First-principles data

HSE06 ΔSCF on r2SCAN+rVV10 geometries run on hydroxylated α-Al₂O₃(0001) slab carrying 15.3 bridging OH groups per square nanometer of surface, O atom (bonded to H and C) of intact adsorbed CF3COOH, coverage 0.73 × 10¹⁴ cm⁻² (remark: its lab check passed, but had no case like this; partly dissociated, with a bond stretched by over 18%) finished: O 1s XPS peak position on a binding-energy scale zeroed at the adsorbate-free surface's vacuum level and calibrated with one measured line = 537.10 eV, O 1s CLS relative to the substrate component = 2.94 eV
DFT-HSE06 run on tetragonal (P42/nmc) phase of ZrO₂ doped with Y on 6.25% of cation sites, with 1.56% of the O sites vacant for charge compensation, relaxed lattice parameters and positions (zero stress), one Zr₃₀Y₂O₆₃ SQS, no configurational averaging finished: mean high-frequency relative permittivity = 4.67
PBEsol on r2SCAN+rVV10 geometries run on freestanding HfO₂ membrane with (100) faces and 6 cation layers, derived from the antipolar orthorhombic Pbca polymorph, Miller indices referred to a 10.0 × 5.2 × 5.0 Å cell, 1 HF adsorbed per 26 Å² surface cell on each side (remark: not checked against measurements; sensitive to the arrangement of H) finished: vacuum-level difference ΔE_vac between the two sides (absolute value) = 0.00 eV
ωB97M-V/SMD//B3LYP-D4 run on formation of Si(OH)₂(CH₃)(SiH₃) and H₂ from SiH(OH)(CH₃)(SiH₃) and H₂O in aqueous solution, 1 M in pure H2O, no dissociation, no explicit solvent waters (remark: checked against only a few measurements) finished: reaction Gibbs energy Δ_rG at 25 °C = -84.1 kJ mol⁻¹, electronic energy of reaction = -72.4 kJ mol⁻¹
HSE06 on r2SCAN geometries run on amorphous multicomponent oxide with In, Ga and Zn cations in a mole ratio of 2:3:1, Ga atom (bonded to 5 O; 2.46 Å from the defect) at interstitial H (charge -1; as a hydroxyl; nearest metals Ga at 2.3 Å, Ga at 2.4 Å, Ga at 2.5 Å, In at 2.5 Å and In at 2.8 Å) (remark: such values missed their lab check; a learned potential made the glass; it may ionize in a larger cell; metals trap two of the electrons, and in HSE06 such forms are almost never as stable as charge +1) finished: ⁷¹Ga quadrupole coupling constant (C_Q) = 18.2 MHz
DFT-r2SCAN run on amorphous InGaZnO4, O atom (bonded to 3 In and 1 Ga; 3.26 Å from the defect) at an O vacancy (charge 0; the missing O was bonded to 3 In and 1 Ga; nearest metals In at 1.9 Å, In at 2.0 Å, In at 2.5 Å, Ga at 2.5 Å and Ga at 2.9 Å) (remark: such values missed their lab check; a learned potential made the glass) finished: ¹⁷O NMR quadrupolar coupling parameter C_Q = 2.12 MHz, asymmetry parameter η of the electric field gradient tensor = 0.86
transition-state theory on HSE06-D3(BJ)//r2SCAN+rVV10 run on a-SiO₂ (4.1 OH/nm²), tetrakis(dimethylamido)molybdenum adsorbed, 1.45 nm² supercell (remark: not checked against measurements; one patch of a glass that a learned potential made; the slab has a lower form) finished: activation energy for molecular desorption from the Arrhenius equation at 250 °C = 1.34 eV, decadic logarithm of the molecular desorption rate constant in s⁻¹ at 150 °C = 3.7, decadic logarithm of the molecular desorption rate constant in s⁻¹ at 250 °C = 6.7, decadic logarithm of the molecular desorption rate constant in s⁻¹ at 350 °C = 8.8, decadic logarithm of the molecular desorption rate constant in s⁻¹ at 450 °C = 10.3
B2GP-PLYP-D3(BJ)//ωB97X-D3(BJ) run on gas-phase dissociative electron attachment e⁻ + HCOOMe → O2CH⁻ + CH3, parent molecule: methyl formate (remark: not checked against measurements) finished: minimum energy thermochemically required for the reaction at 0 K = 0.27 eV
DFT-PBEsol run on rutile-phase TiO₂, pseudomorphic (111) layer, biaxial strain ε_∥ = -3%, sp. gr. Cm (remark: not checked against measurements) finished: deformation energy vs. the unstressed lattice = 76.0 meV per formula unit, mean in-plane stress (positive for tension) = -13.6 GPa
harmonic transition-state theory on optB88-vdW//rev-vdW-DF2 run on SiHF(a) → SiF(a) + H(a) on the Rh(211) facet (remark: the same calculation in rev-vdW-DF2 missed its lab check on barriers) finished: log10(k_1/s⁻¹), forward step, T = 200 °C = 11.0, log10(k_1/s⁻¹), forward step, T = 300 °C = 11.3, log10(k_1/s⁻¹), forward step, T = 400 °C = 11.5, base-10 logarithm of the per-site reverse rate constant in s⁻¹ at 300 °C and unit coverages = 0.7
TASK on r2SCAN+rVV10 geometries run on MFM capacitor at 0 V (ferroelectric: tetragonal P4mm BaTiO₃ (001), both electrodes: Pt (001)), abrupt interfaces, fcc Pt metal strained to match a single-domain, TiO₂-terminated film of 17 cation planes, biaxial film strain -2% (remark: the same calculation in HSE06 missed its lab check; sensitive to the k-mesh; carriers spilled into the film in r2SCAN+rVV10, so barriers and fields reflect a pinned band edge, not the interface) finished: Φ_n (P pointing away from the interface) = 0.68 eV, electron barrier height for polarization directed toward the interface = -0.25 eV, p-type Schottky barrier with polarisation pointing away from the interface = 2.00 eV, Φ_p (P pointing toward the interface) = 2.92 eV
r2SCAN ΔSCF run on metal-insulator-metal structure with Ru(0001) electrodes and an amorphous Al₂O₃ dielectric, Al atom (bonded to 3 O at 1.74 to 1.86 Å and 3 Ru at 2.60 to 2.73 Å; 2.1 Å into the amorphous Al2O3 from the electrode's outer plane) in a stack (remark: atoms' shifts narrowly missed their lab check; one small model of the interface; the stack has a lower, rebuilt form; the shift's zero is unsure by a few tenths of an eV; the frozen core made Al's shifts 12% off in test molecules) finished: aluminum 2p binding energy minus its average over the amorphous Al₂O₃ region 3 to 5.5 Å away from the metal = -1.48 eV
r2SCAN-D4/SMD//B3LYP-D4 with no outer waters run on aqueous conversion of [RuF2(OH)2(H2O)2] (octahedral, triplet) to [RuF2(OH)2(H2O)2] (octahedral, singlet) (remark: not checked against measurements) finished: standard-state Gibbs free energy change (25 °C) = 53.9 kJ mol⁻¹
r2SCAN-D4//ωB97X-D3(BJ) run on gas-phase electron-impact dissociative ionization RhOF + e⁻ → F⁺ + RhO + 2e⁻ (remark: not checked against measurements) finished: minimum energy thermochemically required for the reaction at 0 K = 21.68 eV
r2SCAN-D4/SMD//B3LYP-D4 with 12 explicit outer waters run on the aqueous equilibrium [Si(C2H4NO2)(OH)3] + C2H5NO2 ⇌ [Si(C2H4NO2)2(OH)2] + H2O, ligand, in any protonation state: glycinate (remark: not checked against measurements, and ωB97M-V/SMD's mean absolute error on binding constants is 1.8 log units) finished: decadic logarithm of K_eq at 25 °C = -0.5
harmonic transition-state theory on r2SCAN+rVV10//rev-vdW-DF2 run on dissociation of adsorbed CH₃CCH into adsorbed CH₃C and CH on the Al-terminated Al₃Ti(110) surface (remark: the same calculation in rev-vdW-DF2 missed its lab check on barriers) finished: log10(k_1/s⁻¹), forward step, T = 200 °C = 2.6, log10(k_1/s⁻¹), forward step, T = 300 °C = 4.4, log10(k_1/s⁻¹), forward step, T = 400 °C = 5.7, base-10 logarithm of the per-site reverse rate constant in s⁻¹ at 300 °C and unit coverages = 6.9, log10 of the fraction of gas-phase collisions with the surface that lead to reaction at 300 °C = 0.0
r2SCAN-D4//ωB97X-D3(BJ) run on Nb⁺ + H⁻ ion-pair channel in gas-phase electron–NbH collisions (remark: not checked against measurements; an atom's spin-orbit lowering may be too small) finished: minimum energy thermochemically required for the reaction at 0 K = 9.00 eV
r2SCAN+rVV10//rev-vdW-DF2 run on Al(CH₃CH(CH₂)CH₃)I* → Al(CH₃CH(CH₂)CH₃)* + I* on the Al/Sc-terminated Al₃Sc(111) surface (remark: the same calculation in rev-vdW-DF2 missed its lab check) finished: E_TS − E_IS, with the adsorbed reactant as initial state = 0.05 eV
RPBE ΔSCF on r2SCAN+rVV10 geometries run on Mo(110) surface with a 1/2 ML (2×1) oxygen overlayer in threefold sites, O atom (in C5H7O2; bonded to C, and to 3 Mo of the surface; one of 2 alike) of reacted acetylacetone (enol) (split into C5H7O2 (on Mo) and H (on Mo)), coverage 0.89 × 10¹⁴ cm⁻² (remark: not checked against measurements; other products may be lower) finished: core-level O 1s binding-energy shift (relative to O bonded to C in gaseous Hacac, after adding the adsorbate-free surface's work function) = 0.02 eV
ωB97M-V//PBE0-D3(BJ) run on the gas-phase reaction Ba(OMe)2 → Ba(OMe) + OMe (remark: not checked against measurements) finished: DH_298 (bond dissociation enthalpy) = 386.5 kJ mol⁻¹, G(products) − G(reactants) at 298 K and 1 bar = 353 kJ mol⁻¹, G(products) − G(reactants) at 500 K and 1 bar = 328 kJ mol⁻¹, G(products) − G(reactants) at 700 K and 1 bar = 302 kJ mol⁻¹
one-shot HSE06 on r2SCAN+rVV10 orbitals and geometries run on a free-standing (001) film of 6 cation layers cut from β (C2/m) Ga2O3, indexed on a 12.2 × 3.0 × 5.8 Å cell, at -2% biaxial strain, bare (remark: not checked against measurements; the k-mesh can miss a band edge) finished: E_vac − E_CBM(bulk) averaged over both faces = 4.91 eV
DFT-HSE06 run on monoclinic zirconium oxide, Cr on the Zr site, N↑ − N↓ equivalent to 3 μB at q = -1 and 4 μB at q = -2 (remark: such values missed their lab check) finished: energy released on relaxing charge state -1 from the equilibrium geometry of charge state -2 to its own = 2.11 eV, energy released on relaxing charge state -2 from the equilibrium geometry of charge state -1 to its own = 1.23 eV
r2SCAN-D4//ωB97X-D3(BJ) run on gas-phase ion-pair formation e⁻ + SiMe2Et → SiMeEt⁺ + CH3⁻ + e⁻ (remark: not checked against measurements) finished: minimum energy thermochemically required for the reaction at 0 K = 10.28 eV
DFT-PBEsol run on Au₃Sr₇ in P6₃mc, No. 186, geometry optimized at the r²SCAN level finished: ρ₀λ product along a (constant mean free path approximation) = 43.4 ×10⁻¹⁶ Ω m², resistivity–mean free path product for transport along c, constant-λ approximation = 39.2 ×10⁻¹⁶ Ω m², ratio λ/⟨σ⟩ of mean free path to direction-averaged conductivity (constant λ) = 41.9 ×10⁻¹⁶ Ω m²
ωB97X-D3(BJ) run on gaseous HfOF2⁺, doublet, cation of: difluorooxohafnium finished: harmonic frequency ω_1 (of 6 modes, lowest first) = 114 cm-1, harmonic frequency ω_2 (of 6 modes, lowest first) = 167 cm-1, harmonic frequency ω_3 (of 6 modes, lowest first) = 170 cm-1, harmonic frequency ω_4 (of 6 modes, lowest first) = 704 cm-1, harmonic frequency ω_5 (of 6 modes, lowest first) = 723 cm-1, harmonic frequency ω_6 (of 6 modes, lowest first) = 741 cm-1
DFT-HSE06 run on vacancy of B beside an adatom of H in free-standing monolayer h-BN (remark: such values missed their lab check) finished: charge-state transition level (0/-) referenced to the VBM = 2.44 eV, (0/-1) charge transition level relative to the vacuum level = -4.13 eV
r2SCAN-D4//ωB97X-D3(BJ) run on the gas-phase dissociation PPhCl2 → PCl2 + Ph (remark: not checked against measurements) finished: BDE at 0 K = 3.10 eV
harmonic transition-state theory on r2SCAN+rVV10//rev-vdW-DF2 run on reaction tmm* → CH2C(CH)CH2* + H* on Si-terminated tetragonal WSi2(112), tmm: trimethylenemethane (remark: the same calculation in rev-vdW-DF2 missed its lab check on barriers) finished: log10(k_1/s⁻¹), forward step, T = 200 °C = 0.7, log10(k_1/s⁻¹), forward step, T = 300 °C = 2.8, log10(k_1/s⁻¹), forward step, T = 400 °C = 4.3, base-10 logarithm of the per-site reverse rate constant in s⁻¹ at 300 °C and unit coverages = 2.7
r2SCAN+rVV10 run on Si(nPr)Cl3 adsorbed on Si(100)-(2×1), with one Cl on each dimer atom, molecularly adsorbed at 0.85 per nm² finished: substrate deformation energy E_def,sub = 0.00 eV, deformation energy of the adsorbate = 0.00 eV, ΔE_int of the deformed adsorbate and slab = -0.40 eV, nonlocal correlation contribution to the adsorption energy (dispersion) = -0.30 eV
DFT (LDA) run on polar Pca2₁ phase of HfO₂ with 3.12 cat.% Sr and compensating vacancies on 1.56% of O sites, film orientation (001), +3% biaxial strain, Hf₃₁SrO₆₃ simulation cell, one quasi-random structure (remark: not checked against measurements) finished: a = 5.349 angstrom, lattice parameter b = 5.132 angstrom, c-axis lattice parameter = 4.929 angstrom
r2SCAN+rVV10 run on Cr-doped monoclinic HfO₂ (P21/c) with Cr on 12.5% of cation sites and charge-compensating vacancies on 3.12% of O sites, relaxed lattice parameters and positions (zero stress), one Hf₂₈Cr₄O₆₂ SQS, no configurational averaging finished: lattice angle β = 99.1 deg, V per cation = 33.89 Å³, M_tot per cell (spin only, FM start) = 12 Bohr magnetons
ωB97M-V//ωB97X-D3(BJ) run on gas-phase dissociative electron attachment e⁻ + InH3(OMe2) → InH2(OMe2) + H⁻ (remark: not checked against measurements) finished: minimum energy thermochemically required for the reaction at 0 K = 2.40 eV